{"compound": "AsS", "space_group": "Cmc2₁", "system": "at 4.5 GPa", "method": "r2SCAN meta-GGA", "remark": "doubtful: it includes the strain energy of another functional's geometry", "enthalpy difference with respect to the C2/c structure [meV atom⁻¹]": 225.1}